DFT results

scandium orthotantalate (ScTaO4) (P21, No. 4) was studied in r2SCAN, where its mean distance from Sc to its 7 nearest neighbours equals 2.169 Å.

Sc3LuGe4 (Cm, No. 8) was studied in r2SCAN, where its mean distance from Sc to its 7 nearest neighbours equals 2.881 Å and its mean distance from Lu to its 7 nearest neighbours equals 2.892 Å.